Calculated properties

With PBE, we obtain for CCa$_4$I$_2$S (space group C2/m) a bulk elastic modulus of 37 GPa.
Calculations on ordered KTa$_{0.5}$Nb$_{0.5}$O$_3$ (space group P4/mmm) with SevenNet-0 (machine-learned potential) yield a bulk elastic modulus of 176 GPa.